{"compound": "Fe₃GaN", "space_group": "Cmcm, no. 63", "system": "(001) in-plane biaxial strain of +0.5%", "method": "r²SCAN", "N(E) within ~0.2 eV of EF [states/eV per atom]": 0.690, "spin polarization near EF [%]": -35.70, "highest spin moment of any atom [μB]": 2.386, "strain energy per atom [meV per atom]": 0.429, "mean in-plane stress σ∥ (positive = tensile) [GPa]": 1.121}
{"compound": "Hf₅Mn₄Fe", "space_group": "P4/mmm, no. 123", "method": "PBEsol", "N(E) within ~0.2 eV of EF [states/eV per atom]": 1.045, "spin polarization near EF [%]": -54.46, "highest spin moment of any atom [μB]": 0.868, "orbital magnetic moment of the most magnetic element [μB]": 0.002, "polycrystalline shear modulus in the Voigt-Reuss-Hill approximation [GPa]": 72.61, "polycrystalline Young's modulus (Hill) [GPa]": 190.9}
{"compound": "Zr₃O", "space_group": "R3̄c, no. 167", "system": "under uniaxial strain of +2.25% in the [112̄0] direction", "method": "HSE06", "N(E) within ~0.2 eV of EF [states/eV per atom]": 0.269, "strain energy per atom [meV per atom]": 4.702, "uniaxial stress (tension positive) [GPa]": 3.808}
{"compound": "CoPtNi₂Si₅", "space_group": "P3m1, no. 156", "method": "r2SCAN+rVV10", "N(E) within ~0.2 eV of EF [states/eV per atom]": 0.358}
{"compound": "Na₂CuSnCl₆", "space_group": "R3, no. 146", "method": "LAK", "N(E) within ~0.2 eV of EF [states/eV per atom]": 0.207}
{"compound": "ZnPd₃", "space_group": "P6₃/mmc, no. 194", "method": "r²SCAN", "N(E) within ~0.2 eV of EF [states/eV per atom]": 0.956, "c11 [GPa]": 181.5, "c12 [GPa]": 191.2, "c13 [GPa]": 128.2, "c33 [GPa]": 258.5, "c44 [GPa]": 18.41}
{"compound": "Sc4Ag2HgAl", "space_group": "R-3m", "system": "on the lattice of Sc4Ag2ZnAl", "method": "PBEsol", "N(E) within ~0.2 eV of EF [states/eV per atom]": 0.901, "polycrystalline shear modulus in the Voigt-Reuss-Hill approximation [GPa]": 34.28, "polycrystalline Young's modulus (Hill) [GPa]": 92.59, "c11 [GPa]": 171.0, "c12 [GPa]": 76.43, "c13 [GPa]": 60.86}
{"compound": "CuMoFe2Pt4", "space_group": "P4/mmm", "method": "HSE06", "N(E) within ~0.2 eV of EF [states/eV per atom]": 0.381, "spin polarization near EF [%]": -18.97, "highest spin moment of any atom [μB]": 3.540}